Simulation summary

Task: estimate the RPBE//rev-vdW-DF2 result for the reaction CoCp2(g) + AlH(CH3)2(g) → CoAl(s) + 4 CH3CCH(g) + 1/2 H2(g) (remark: this method missed its lab check, putting depositions too far uphill).
Answer: electronic contribution to the reaction energy 3.36 eV, reaction free energy at 200 °C with each gas at 1 bar 1.35 eV, reaction free energy at 300 °C with each gas at 1 bar 0.96 eV and reaction free energy at 400 °C with each gas at 1 bar 0.58 eV

Task: estimate the r2SCAN+rVV10//rev-vdW-DF2 result for the reaction IrF6(g) + (CH3)2NNH2(g) → Ir(s) + 2 HCN(g) + 6 HF(g) (remark: this method missed its lab check, putting depositions too far uphill).
Answer: electronic contribution to the reaction energy -2.48 eV, reaction free energy at 200 °C with each gas at 1 bar -7.09 eV, reaction free energy at 300 °C with each gas at 1 bar -7.96 eV and reaction free energy at 400 °C with each gas at 1 bar -8.84 eV

Task: estimate the optB88-vdW//rev-vdW-DF2 result for the reaction Rh(EtCp)(chd)(g) + 9/4 CH3CH2OH(g) → Rh(s) + 9/4 CH2CO(g) + 13/2 C2H4(g) (chd: 1,3-cyclohexadiene) (remark: this method missed its lab check, putting depositions too far uphill).
Answer: electronic contribution to the reaction energy 6.13 eV, reaction free energy at 200 °C with each gas at 1 bar 0.92 eV, reaction free energy at 300 °C with each gas at 1 bar -0.02 eV and reaction free energy at 400 °C with each gas at 1 bar -0.96 eV

Q: What does r2SCAN+rVV10//rev-vdW-DF2 give for the reaction NbH3Cp2(g) + 2 SiH4(g) → NbSi2(s) + 5 C2H2(g) + 11/2 H2(g) (remark: this method missed its lab check, putting depositions too far uphill)?
A: The electronic contribution to the reaction energy is 10.47 eV, the reaction free energy at 200 °C with each gas at 1 bar is 4.71 eV, the reaction free energy at 300 °C with each gas at 1 bar is 3.64 eV and the reaction free energy at 400 °C with each gas at 1 bar is 2.55 eV.